compound; system; functional; length of the new Cl-Sc bond in the product [Å]
ScF3(100) at its sixfold site; ligand transfer F* + BCl3 → Cl* + BFCl2, which hands Cl to a top Sc atom (originally bonded to 6 F), 1.62 nm² cell; r²SCAN+rVV10; 2.51